Simulation summary

## Fe3Co4Ga (space group R-3m), (0001) surface
r2SCAN results
work function: 4.60 eV